Relaxed structures from a DFT study of interstitial Cu at the Sb core of the 30° Shockley partial in AlSb (F-43m)

They can include metastable forms and reference structures, such as a clean host or a free molecule. Learned potentials proposed many of the starting structures, and made any amorphous part.

The defect in the dipole's cell (Al288CuSb288, charge +1), relaxed in r2SCAN:
577
Lattice="23.3494 -21.4254 1.0394 22.1577 21.4254 -0.9375 0 0 17.4789" pbc="T T T"
Sb 13.614 10.247 -0.4
Al 16.154 11.127 -0.264
Al 31.301 11.163 -0.332
Sb 18.729 6.682 -0.213
Sb 26.315 6.675 -0.179
Al 21.258 7.563 -0.178
Al 28.83 7.565 -0.237
Sb 21.233 10.24 -0.194
Sb 28.797 10.239 -0.244
Al 23.758 11.128 -0.189
Sb 16.183 13.811 -0.235
Sb 23.765 13.806 -0.151
Al 18.72 14.695 -0.16
Al 26.286 14.702 -0.186
Sb 23.875 3.109 -0.091
Al 18.793 4.005 -0.139
Al 26.39 4.001 -0.117
Sb 18.791 17.374 -0.063
Sb 26.329 17.38 -0.098
Al 16.467 0.447 0.028
Al 24.007 0.436 0.041
Al 21.328 18.28 -0.038
Sb 13.976 -0.467 0.108
Al 14.105 -3.139 0.281
Al 29.275 -3.12 0.255
Sb 31.915 -7.566 0.422
Sb 34.464 -3.915 0.417
Al 11.658 -6.741 0.468
Al 34.446 -6.621 0.525
Sb 11.627 -4.08 0.47
Sb 9.138 -7.604 0.638
Al 6.686 -3.128 0.778
Al 37.022 -3.074 0.911
Sb 6.803 -0.441 0.942
Al 4.319 0.47 1.026
Sb 44.879 -0.464 1.185
Al 42.385 0.449 1.249
Sb 4.622 3.135 1.318
Sb 37.195 -0.414 1.383
Al 7.198 3.993 1.395
Sb 7.249 6.678 1.497
Al 37.581 4.078 1.62
Sb 37.627 6.738 1.663
Al 9.8 7.539 1.699
Sb 12.429 3.065 1.837
Sb 35.076 3.253 1.815
Al 32.591 7.629 1.806
Sb 32.57 10.29 1.829
Al 12.346 11.166 1.761
Sb 14.909 6.677 1.869
Sb 30.098 6.684 1.939
Sb 17.43 10.244 1.934
Al 27.532 11.118 1.95
Al 14.955 3.995 1.956
Al 30.164 4.007 2.007
Sb 22.526 6.672 2.015
Al 17.444 7.564 1.958
Al 25.047 7.557 2.005
Sb 25.014 10.232 1.993
Al 19.963 11.128 1.988
Sb 19.982 13.808 2.027
Sb 27.522 13.789 1.986
Al 22.511 14.7 2.043
Sb 32.745 -0.458 2.119
Sb 20.074 3.114 2.067
Sb 27.658 3.109 2.071
Al 22.597 3.997 2.081
Sb 22.571 17.379 2.139
Al 25.098 18.288 2.11
Sb 25.308 -0.459 2.219
Al 20.213 0.442 2.227
Al 27.819 0.435 2.182
Sb 10.349 -0.65 2.327
Sb 17.697 -0.446 2.257
Al 12.732 0.429 2.296
Sb 20.401 -18.298 2.4
Al 22.922 -17.389 2.36
Sb 22.998 -14.714 2.447
Al 22.997 -6.688 2.449
Sb 22.934 -4.014 2.373
Al 17.859 -3.118 2.392
Al 25.456 -3.131 2.38
Al 17.978 -13.803 2.509
Al 25.528 -13.822 2.458
Sb 17.984 -11.133 2.534
Sb 25.554 -11.145 2.486
Al 28.088 -10.265 2.533
Al 20.501 -10.247 2.486
Sb 20.477 -7.574 2.464
Sb 28.079 -7.586 2.501
Al 15.413 -6.691 2.538
Sb 15.354 -4.017 2.478
Sb 30.568 -4.016 2.48
Al 33.092 -3.082 2.534
Al 30.611 -6.694 2.582
Al 35.054 0.715 2.63
Sb 33.17 -11.187 2.69
Al 12.929 -10.252 2.657
Sb 12.9 -7.58 2.669
Sb 35.716 -7.56 2.741
Al 10.395 -3.243 2.71
Al 7.875 -6.747 2.847
Sb 7.886 -4.091 2.929
Al 38.263 -6.707 2.979
Sb 38.324 -4.025 3.074
Al 40.884 -3.149 3.168
Sb 3.107 -0.453 3.223
Al 8.113 0.465 3.153
Al 0.607 0.456 3.298
Sb 41.144 -0.479 3.412
Al 38.647 0.395 3.523
Sb 8.48 3.101 3.599
Sb 38.805 3.094 3.756
Sb 11.073 6.613 3.921
Al 36.368 7.623 3.857
Al 11.067 3.907 3.95
Al 33.874 4.182 4.008
Sb 33.832 6.821 3.998
Al 13.607 7.548 4.029
Sb 13.612 10.245 3.971
Al 31.311 11.141 4.039
Al 28.834 7.569 4.129
Sb 28.798 10.24 4.125
Al 16.15 11.131 4.107
Sb 16.174 13.818 4.139
Sb 16.256 3.107 4.177
Sb 31.431 3.106 4.179
Al 18.788 3.998 4.234
Al 26.389 3.997 4.249
Sb 18.724 6.675 4.158
Sb 26.32 6.672 4.187
Al 21.253 7.559 4.193
Sb 21.23 10.237 4.175
Al 23.756 11.125 4.181
Sb 23.766 13.804 4.219
Al 18.713 14.696 4.214
Al 26.288 14.697 4.188
Al 31.528 0.409 4.329
Sb 23.876 3.108 4.273
Sb 18.776 17.376 4.318
Sb 26.335 17.377 4.277
Al 21.313 18.281 4.334
Sb 21.526 -0.453 4.4
Sb 29.028 -0.463 4.41
Al 16.422 0.441 4.444
Al 24.034 0.435 4.389
Sb 24.172 -18.29 4.539
Al 26.713 -17.389 4.549
Al 21.658 -3.125 4.544
Al 19.146 -17.399 4.597
Sb 26.79 -14.711 4.644
Al 21.739 -13.822 4.638
Sb 24.267 -7.58 4.642
Al 19.208 -6.688 4.646
Sb 19.145 -4.015 4.57
Sb 26.738 -4.025 4.587
Al 29.263 -3.126 4.631
Sb 13.908 -0.468 4.56
Sb 19.221 -14.721 4.678
Al 29.333 -13.832 4.712
Sb 21.759 -11.145 4.667
Sb 29.366 -11.147 4.731
Al 24.284 -10.256 4.666
Al 16.721 -10.25 4.726
Sb 16.695 -7.58 4.706
Al 26.797 -6.701 4.672
Al 14.096 -3.139 4.675
Sb 14.21 -11.144 4.812
Al 31.906 -10.259 4.85
Sb 31.919 -7.562 4.791
Sb 34.482 -3.912 4.781
Al 11.643 -6.719 4.887
Al 34.452 -6.619 4.891
Sb 11.608 -4.047 4.928
Sb 9.135 -7.62 5.014
Al 6.701 -3.153 5.153
Al 35.108 0.715 5.245
Al 37.061 -3.106 5.26
Sb 6.894 -0.471 5.335
Al 4.397 0.462 5.413
Sb 44.83 -0.461 5.561
Al 42.328 0.449 5.645
Sb 37.422 -0.481 5.729
Sb 4.629 3.134 5.692
Al 7.189 4.015 5.771
Sb 7.247 6.694 5.87
Al 37.605 4.081 5.951
Sb 37.633 6.74 6.02
Sb 35.116 3.231 6.14
Al 9.798 7.546 6.07
Al 12.345 11.169 6.131
Sb 12.394 3.037 6.218
Sb 14.897 6.657 6.241
Al 32.584 7.629 6.212
Sb 32.57 10.285 6.217
Al 14.94 3.97 6.328
Al 30.153 4.008 6.344
Sb 30.091 6.683 6.309
Al 17.435 7.552 6.328
Sb 17.425 10.234 6.3
Al 27.533 11.113 6.322
Sb 20.086 3.115 6.433
Sb 27.649 3.107 6.44
Al 22.606 3.999 6.449
Sb 22.531 6.673 6.383
Al 25.051 7.556 6.372
Sb 25.014 10.23 6.362
Al 19.959 11.12 6.357
Sb 19.98 13.8 6.394
Sb 27.519 13.783 6.362
Al 22.507 14.694 6.411
Sb 32.958 -0.398 6.478
Sb 22.565 17.373 6.502
Al 25.089 18.285 6.477
Sb 17.778 -0.459 6.589
Sb 25.279 -0.464 6.599
Al 20.272 0.445 6.574
Al 27.778 0.433 6.578
Al 22.913 -17.389 6.731
Sb 22.931 -4.017 6.742
Sb 20.388 -18.297 6.773
Sb 22.994 -14.712 6.817
Al 25.524 -13.817 6.827
Sb 20.476 -7.575 6.832
Al 22.995 -6.691 6.819
Sb 15.39 -4.043 6.833
Sb 30.593 -3.993 6.845
Al 17.887 -3.131 6.754
Al 25.451 -3.134 6.751
Al 12.659 0.411 6.789
Al 17.983 -13.802 6.873
Sb 17.985 -11.134 6.902
Sb 25.555 -11.139 6.855
Al 28.091 -10.258 6.907
Al 20.501 -10.248 6.854
Sb 28.088 -7.576 6.872
Al 15.435 -6.715 6.901
Al 33.123 -3.048 6.891
Al 12.945 -10.306 7.014
Sb 12.94 -7.653 7.01
Al 30.622 -6.677 6.95
Sb 33.169 -11.182 7.061
Sb 35.712 -7.558 7.113
Al 7.874 -6.763 7.223
Al 10.382 -3.282 7.204
Sb 7.867 -4.104 7.324
Al 38.257 -6.703 7.36
Sb 38.304 -4.019 7.47
Al 40.861 -3.137 7.547
Sb 3.093 -0.455 7.561
Al 0.605 0.462 7.637
Al 7.999 0.475 7.608
Sb 10.373 -0.67 7.841
Sb 41.05 -0.458 7.822
Al 38.542 0.474 7.975
Sb 8.461 3.109 7.973
Sb 38.783 3.148 8.139
Al 36.372 7.596 8.228
Al 11.059 3.917 8.331
Sb 11.066 6.619 8.292
Sb 13.611 10.245 8.339
Al 33.869 4.054 8.354
Sb 33.857 6.723 8.359
Al 13.604 7.548 8.399
Al 31.299 11.143 8.412
Sb 16.279 3.109 8.54
Sb 31.393 3.13 8.539
Sb 18.731 6.682 8.526
Al 28.829 7.557 8.503
Sb 21.23 10.239 8.546
Sb 28.795 10.229 8.497
Al 16.151 11.125 8.475
Sb 16.179 13.809 8.504
Al 31.606 0.468 8.62
Sb 23.879 3.107 8.646
Al 18.803 4.008 8.598
Al 26.392 3.998 8.622
Sb 26.314 6.671 8.559
Al 21.259 7.562 8.561
Al 23.755 11.123 8.551
Sb 23.757 13.801 8.591
Al 18.716 14.693 8.578
Al 26.277 14.692 8.559
Sb 26.304 17.368 8.649
Sb 29.098 -0.453 8.746
Sb 18.783 17.372 8.675
Al 21.317 18.279 8.698
Sb 21.522 -0.454 8.782
Al 24.024 0.435 8.772
Al 16.573 0.451 8.773
Sb 24.17 -18.287 8.905
Al 26.71 -17.384 8.918
Sb 19.151 -4.021 8.946
Al 21.661 -3.127 8.917
Sb 14.117 -0.496 8.857
Al 19.142 -17.391 8.972
Sb 26.787 -14.709 9.011
Al 21.736 -13.819 9.008
Sb 21.759 -11.142 9.038
Al 24.285 -10.253 9.037
Sb 24.27 -7.576 9.011
Al 19.21 -6.695 9.018
Al 26.8 -6.694 9.041
Sb 26.745 -4.017 8.954
Al 14.146 -3.178 9.03
Al 29.274 -3.121 8.994
Sb 19.216 -14.714 9.051
Al 29.332 -13.835 9.09
Sb 29.364 -11.149 9.105
Al 16.719 -10.264 9.098
Sb 16.699 -7.593 9.082
Sb 14.209 -11.167 9.19
Al 31.903 -10.259 9.221
Sb 31.914 -7.563 9.163
Al 11.693 -6.872 9.233
Sb 34.464 -3.914 9.157
Al 34.445 -6.619 9.264
Sb 11.715 -4.244 9.255
Sb 9.139 -7.628 9.386
Al 6.654 -3.145 9.528
Al 37.022 -3.072 9.649
Sb 6.7 -0.457 9.725
Al 4.249 0.486 9.801
Sb 44.863 -0.464 9.91
Al 42.373 0.452 9.981
Sb 37.195 -0.412 10.119
Sb 4.61 3.142 10.069
Al 7.189 3.995 10.162
Sb 7.243 6.679 10.249
Al 37.58 4.077 10.361
Sb 37.626 6.737 10.406
Al 9.794 7.542 10.446
Al 32.59 7.618 10.548
Al 12.344 11.167 10.5
Sb 12.445 3.065 10.566
Sb 35.075 3.252 10.555
Sb 14.913 6.678 10.606
Sb 32.573 10.275 10.571
Al 14.973 3.998 10.691
Al 30.163 4.002 10.748
Sb 30.097 6.677 10.68
Al 17.448 7.565 10.697
Al 25.052 7.56 10.745
Sb 17.429 10.244 10.673
Sb 25.017 10.234 10.732
Al 19.962 11.127 10.728
Al 27.536 11.12 10.69
Sb 27.529 13.791 10.726
Sb 10.437 -0.681 10.794
Sb 20.088 3.117 10.803
Sb 27.656 3.106 10.812
Al 22.607 4.002 10.818
Sb 22.532 6.676 10.753
Sb 19.975 13.806 10.767
Al 22.502 14.696 10.784
Sb 32.742 -0.458 10.861
Al 27.817 0.433 10.924
Sb 22.551 17.374 10.879
Al 25.072 18.283 10.852
Sb 17.79 -0.457 10.985
Sb 25.307 -0.459 10.962
Al 12.837 0.436 10.985
Al 20.278 0.448 10.961
Sb 20.394 -18.295 11.139
Al 22.915 -17.385 11.099
Sb 22.936 -4.014 11.115
Al 17.897 -3.13 11.128
Al 25.457 -3.131 11.121
Sb 22.994 -14.71 11.187
Al 17.977 -13.805 11.25
Al 25.523 -13.819 11.198
Sb 25.55 -11.142 11.226
Al 20.501 -10.248 11.226
Sb 20.478 -7.575 11.206
Sb 28.076 -7.584 11.243
Al 22.998 -6.689 11.19
Sb 15.402 -4.047 11.216
Sb 30.566 -4.014 11.221
Sb 17.984 -11.136 11.277
Al 28.085 -10.263 11.279
Al 15.439 -6.719 11.275
Al 30.609 -6.692 11.324
Al 33.091 -3.081 11.274
Sb 33.168 -11.184 11.431
Al 12.952 -10.322 11.401
Sb 12.952 -7.672 11.414
Al 10.427 -3.304 11.389
Al 35.053 0.714 11.371
Sb 35.715 -7.56 11.48
Al 7.883 -6.742 11.588
Al 38.262 -6.707 11.718
Sb 7.893 -4.079 11.668
Sb 38.321 -4.025 11.813
Al 8.145 0.413 11.84
Al 40.88 -3.148 11.907
Sb 3.03 -0.459 11.966
Al 0.55 0.464 12.038
Sb 41.141 -0.478 12.15
Al 38.643 0.397 12.264
Sb 8.514 3.056 12.328
Sb 38.802 3.096 12.499
Al 36.371 7.613 12.61
Al 11.093 3.902 12.694
Al 33.873 4.179 12.75
Sb 11.078 6.609 12.655
Sb 33.833 6.817 12.741
Sb 13.613 10.247 12.709
Al 13.611 7.55 12.767
Al 16.151 11.133 12.846
Al 31.312 11.142 12.776
Sb 16.276 3.117 12.911
Sb 31.43 3.105 12.921
Sb 18.732 6.682 12.896
Sb 26.321 6.673 12.928
Al 21.26 7.564 12.931
Al 28.835 7.569 12.869
Sb 21.234 10.24 12.914
Sb 28.8 10.241 12.865
Al 23.758 11.127 12.92
Sb 16.172 13.819 12.878
Al 26.286 14.699 12.923
Sb 23.877 3.109 13.015
Al 18.802 4.007 12.969
Al 26.389 3.998 12.99
Sb 23.765 13.805 12.957
Al 18.711 14.696 12.954
Sb 26.328 17.376 13.006
Al 24.04 0.437 13.138
Al 31.525 0.408 13.072
Al 16.509 0.451 13.135
Sb 18.77 17.376 13.06
Al 21.306 18.28 13.078
Sb 14.029 -0.472 13.216
Sb 21.534 -0.451 13.16
Sb 29.024 -0.462 13.153
Sb 24.159 -18.286 13.28
Al 19.142 -17.397 13.339
Al 26.701 -17.382 13.296
Sb 19.154 -4.016 13.323
Sb 26.735 -4.023 13.33
Al 21.664 -3.123 13.29
Sb 19.218 -14.719 13.421
Sb 26.784 -14.706 13.385
Al 21.736 -13.82 13.38
Sb 21.756 -11.143 13.41
Al 24.281 -10.255 13.408
Sb 24.265 -7.578 13.385
Al 19.213 -6.689 13.392
Al 26.794 -6.698 13.414
Al 14.124 -3.148 13.384
Al 29.261 -3.126 13.372
Al 29.331 -13.837 13.464
Sb 29.365 -11.15 13.476
Al 16.724 -10.253 13.472
Sb 16.702 -7.583 13.459
Sb 31.918 -7.563 13.532
Sb 34.482 -3.912 13.522
Sb 14.218 -11.157 13.577
Al 31.905 -10.259 13.592
Al 11.672 -6.771 13.584
Al 34.451 -6.619 13.631
Sb 11.656 -4.113 13.599
Sb 9.146 -7.619 13.749
Al 6.684 -3.127 13.882
Al 37.061 -3.106 14.002
Sb 6.82 -0.442 14.037
Al 35.11 0.714 13.986
Al 4.332 0.471 14.127
Sb 44.811 -0.461 14.313
Al 42.313 0.449 14.393
Sb 4.628 3.134 14.426
Sb 37.424 -0.481 14.472
Al 7.212 3.968 14.51
Sb 7.255 6.66 14.606
Al 37.605 4.081 14.699
Sb 37.634 6.741 14.774
Al 9.802 7.535 14.808
Sb 10.318 -0.612 14.851
Sb 12.441 3.058 14.946
Sb 35.117 3.231 14.881
Al 12.344 11.166 14.87
Sb 14.912 6.677 14.976
Sb 30.092 6.686 15.05
Al 32.584 7.634 14.952
Sb 17.431 10.244 15.039
Sb 32.57 10.292 14.957
Al 14.963 3.996 15.063
Al 30.153 4.011 15.086
Sb 22.532 6.676 15.123
Al 17.446 7.564 15.066
Al 25.053 7.561 15.112
Sb 25.019 10.236 15.101
Al 19.964 11.126 15.096
Al 27.538 11.124 15.059
Sb 19.983 13.804 15.133
Sb 27.53 13.797 15.094
Al 22.51 14.697 15.15
Sb 32.959 -0.398 15.217
Sb 20.084 3.117 15.175
Sb 27.649 3.109 15.182
Al 22.605 4.001 15.19
Sb 22.569 17.375 15.241
Al 25.094 18.285 15.212
Sb 17.752 -0.449 15.346
Al 20.254 0.446 15.326
Al 27.775 0.435 15.323
Sb 25.275 -0.461 15.351
Al 12.709 0.407 15.366
Sb 20.383 -18.298 15.514
Al 22.907 -17.387 15.474
Sb 22.929 -4.015 15.491
Al 17.878 -3.122 15.495
Al 25.45 -3.132 15.495
Sb 22.992 -14.711 15.559
Al 17.983 -13.8 15.618
Al 25.521 -13.816 15.57
Sb 25.554 -11.138 15.596
Al 28.09 -10.256 15.647
Al 20.5 -10.246 15.599
Sb 20.473 -7.572 15.582
Sb 28.087 -7.575 15.611
Al 15.428 -6.698 15.643
Al 22.994 -6.689 15.563
Sb 15.377 -4.025 15.578
Sb 30.593 -3.993 15.585
Al 33.123 -3.048 15.632
Sb 17.984 -11.131 15.651
Al 30.623 -6.677 15.691
Sb 33.17 -11.191 15.798
Al 12.941 -10.283 15.766
Sb 12.929 -7.624 15.763
Al 10.376 -3.145 15.769
Sb 35.711 -7.56 15.853
Al 7.884 -6.731 15.951
Sb 7.889 -4.068 16.036
Al 38.256 -6.704 16.1
Sb 38.304 -4.02 16.211
Al 40.861 -3.138 16.291
Sb 3.088 -0.456 16.299
Al 8.188 0.421 16.263
Al 0.601 0.461 16.383
Sb 41.05 -0.46 16.573
Al 38.544 0.47 16.719
Sb 8.501 3.072 16.709
Sb 38.785 3.144 16.882
Sb 11.078 6.614 17.027
Al 36.368 7.615 16.975
Al 11.079 3.908 17.059
Al 33.871 4.058 17.094
Sb 33.857 6.729 17.099
Al 13.61 7.551 17.136
Cu 10.114 -0.849 17.327
Sb 16.267 3.115 17.283
Sb 31.395 3.133 17.278
Al 31.608 0.47 17.359
Sb 21.496 -0.451 17.538
Sb 29.101 -0.452 17.486
Sb 24.173 -18.288 17.642
Al 19.143 -17.392 17.716
Al 26.714 -17.386 17.653
Sb 26.79 -14.71 17.749
Sb 19.134 -4.01 17.694
Sb 26.746 -4.016 17.695
Al 21.648 -3.123 17.661
Sb 19.218 -14.715 17.792
Al 21.738 -13.82 17.751
Al 29.338 -13.843 17.818
Sb 29.367 -11.155 17.839
Sb 21.761 -11.142 17.779
Al 24.286 -10.253 17.778
Al 16.713 -10.249 17.841
Sb 16.684 -7.576 17.829
Sb 24.271 -7.576 17.752
Al 19.199 -6.685 17.763
Al 26.801 -6.693 17.78
Sb 14.199 -11.142 17.944
Al 31.905 -10.263 17.958
